Computed values

[rev-vdW-DF2] atomic H adsorbed on Si-terminated tetragonal MoSi2(112) precovered with 6.5 CH3 per nm², 1.24 nm² cell (remark: the surface itself rearranges; an adsorbed state may be short-lived; the layer has a lower arrangement that the search missed; may include a further rebuilding of the surface): smallest bond length between H of the adsorbate and Mo of the surface = 1.74 Å